First-principles data

ordered MoS₁.₅Se₀.₅ (space group P2/m), two-dimensional (2D) nanosheet, 1L
functional: r²SCAN
mean electron effective mass: 0.52 electron masses

ordered Ge₀.₅Sn₀.₂₅Si₀.₂₅O₂ (space group Immm)
functional: GGA-PBEsol
mean electron effective mass: 0.25 electron masses

ZnCdIn4O8 (space group F-43m)
functional: BLYP
mean electron effective mass: 0.17 electron masses

δ-GaSe, two-dimensional (2D) nanosheet, number of layers: 4
functional: DFT-LDA
mean electron effective mass: 0.12 electron masses

3R-MoSe₂ (space group R3m), two-dimensional (2D) nanosheet, number of layers: 3
functional: rev-vdW-DF2
mean electron effective mass: 0.65 electron masses

ordered In₀.₅Ga₁.₅S₃ (space group R3)
functional: GGA-PBE
remark: doubtful: the gap is so narrow that the bands may be inverted
mean electron effective mass: 0.05 electron masses

Lu₂S₃ (space group R3̄c)
functional: GGA-PBEsol
remark: doubtful
mean electron effective mass: 0.86 electron masses

La2Sc8AlInN12 (space group C2/m)
functional: rev-vdW-DF2
mean electron effective mass: 0.36 electron masses

ordered Al₀.₅InGa₀.₅O₃ (space group R3)
functional: GGA-PBEsol
mean electron effective mass: 0.23 electron masses

ordered Al₀.₅Ga₀.₅As (space group Cm)
functional: GGA-PBEsol
mean electron effective mass: 0.06 electron masses

ordered GaP₀.₄As₀.₄Sb₀.₂ (space group Cm)
functional: DFT-LDA
mean electron effective mass: 0.04 electron masses

ordered RbSn₂Cl₂.₅Br₂.₅ (space group Cm)
functional: GGA-PBEsol
remark: doubtful
mean electron effective mass: 0.45 electron masses

SnPtSe₄ (space group C2/m), two-dimensional (2D) nanosheet, 1L
functional: rev-vdW-DF2
mean electron effective mass: 0.44 electron masses

LiAlSi₂O₆ (space group C2/c)
functional: GGA-PBEsol
mean electron effective mass: 0.46 electron masses

rhombohedral BN, two-dimensional (2D) nanosheet, number of layers: 4
functional: DFT-LDA
mean electron effective mass: 0.48 electron masses

As₂Te₃ (space group C2/m), two-dimensional (2D) nanosheet, 1L
functional: PBE+D3(BJ)
mean electron effective mass: 0.10 electron masses